DFT results

We ran PBEsol on trigonal CsRbPtC2 in P3m1, trigonal and found that its formation energy is -0.03 eV per atom.
We ran r²SCAN on a P substitutional on S (P_S) (site 1 of 3) in monoclinic WSn3S5Se3 in Cm, monoclinic (substitution level 1/10) and found that its lattice constant a is 12.80 Å, its lattice constant b is 7.659 Å, its lattice constant c is 7.369 Å, its mean distance from the doped site to its 3 nearest neighbours is 2.565 Å and its change in volume per atom is 0.182 %.
When the (11-20) surface of TaNb2C2 in R-3m (7.8 Å film) is calculated with HSE06, the computed band gap is 0.00 eV.
We ran mBEEF on Ba2As5P in Cm and found that its hole mass (harmonic mean over directions) is 0.754 m_e and its energy of mixing from BaP3 and BaAs3 in the C2/m structure is 9.639 meV/atom.
We ran HSE06 on a Se substitutional on Cl (Se_Cl) in tetragonal La3Ga4Cl in I4/mcm, tetragonal (substitution level 1/4) and found that its substitution energy is -0.45 eV.
When the (100) surface of EuCuGa3 in I4mm (8.4 Å film) is calculated with PBEsol (remark: not the ground state), the work function is 3.90 eV.
We ran WC on the monoclinic IrPtGe2 (010) surface in P2_1/m, monoclinic (5.5 Å thick layer) and found that its work function is 4.77 eV.
When orthorhombic Zr5In3 in Fmmm, orthorhombic is calculated with PBEsol, the bulk modulus is 102 GPa.
We ran r2SCAN+SOC on triclinic Sr6Au9Ag3Al10Cd2 in P1, triclinic (mid pair) (remark: doubtful: it includes the strain energy of another functional's geometry) and found that its interaction energy of the pair (negative for attraction) is 0.107 eV.
We ran MACE-MPA-0 (machine-learned potential) on the monoclinic PdAg4Sn (010) surface in C2/m, monoclinic (6.4 Å thick layer) and found that its surface energy is 0.80 J/m².
We ran MGGAC on trigonal triniobium octabromide in P-3m1, trigonal and found that its density of states within about 0.4 eV of the Fermi level is 0.254 states/eV per atom.
We ran PBEsol on the rhombohedral PtPdNi2 (11-20) surface in R-3m, rhombohedral (5.3 Å thick layer) and found that its work function is 4.97 eV.
When neutral Sn on the Si site (Sn_Si) (next to 1 Ge, 2 Si and 1 Sn) in monoclinic ordered Si0.5Ge0.4Sn0.1 in C2, monoclinic (supercell of 40 atoms) is calculated with r²SCAN, the mean outward shift of the defect site's first shell of neighbours is 0.172 Å and the largest shift of a host atom is 0.180 Å.
We ran r²SCAN on a neutral Co interstitial in NbCoGe in F-43m (48-atom cell) (remark: doubtful: the moment doesn't fit the electron count, so bands are partly filled on this k-mesh) and found that its net spin moment of the cell is 2.556 μB and its largest spin moment on one atom is 1.590 μB.
When hexagonal BaPdAg in P-6m2, hexagonal is calculated with BEEF-vdW, the density of states within about 0.4 eV of the Fermi level is 0.372 states/eV per atom.
We ran PBEsol on a Si substitutional on Rh (Si_Rh) in cubic NbRh3 in Pm-3m, cubic (doped with 16.7% silicon) and found that its mean distance from the doped site to its 12 nearest neighbours is 2.719 Å and its change in volume per atom is -0.084 %.
We ran MACE-MPA-0 (machine-learned potential) on Zn3CdSSe2Te in Ima2 and found that its shear modulus (Hill average) is 19.92 GPa, its Young's modulus (Hill average) is 52.47 GPa, its highest zone-centre vibration of the computed cell is 242.9 cm⁻¹, its energy of mixing from Cd4SSe2Te and Zn4SSe2Te in the Amm2 structure is 13.35 meV/atom, its Poisson's ratio (Hill average) is 0.317 and its longitudinal speed of sound in a polycrystal is 3.846 km/s.
When a Sc substitutional on W (Sc_W) (next to 6 Se) in trigonal TaWSSe3 in P3m1, trigonal (substitution level 1/6) is calculated with MS-B86bl (remark: doubtful: it includes the strain energy of another functional's geometry), the substitution energy is -0.73 eV.
When Ge substituting for Si (site 1 of 4) in TiNi3Si8 in R-3m (12.5% Ge) is calculated with vdW-DF2, the density of states within about 0.4 eV of the Fermi level is 0.471 states/eV per atom.
When the tetragonal ordered ZnS0.8Te0.2 (100) surface in I-4, tetragonal (17.4 Å thick layer) is calculated with HSE06, the computed smallest direct gap is 2.625 eV.
When BaLa3 in P4/mmm is calculated with PBEsol, the volume is 37.6 Å³ per atom.
When the monoclinic Ti6C5 (110) surface in C2/m, monoclinic (4.4 Å thick layer) is calculated with HSE06, the computed band gap is 0.00 eV.
When a Zn substitutional on Mg (Zn_Mg) in rhombohedral Mg3Rh3Ge in R-3m, rhombohedral (substitution level 1/12) is calculated with optB88-vdW (remark: doubtful: it includes the strain energy of another functional's geometry), the substitution energy is 0.05 eV.
We ran PBEsol on neutral Nb on the Pt site (Nb_Pt) in tetragonal NbCo2Pt in P4/mmm, tetragonal (supercell of 32 atoms) and found that its density of states within about 0.4 eV of the Fermi level is 0.771 states/eV per atom, its spin polarisation near the Fermi level is -8.60 %, its net spin moment of the cell is 3.551 μB and its largest spin moment on one atom is 0.314 μB.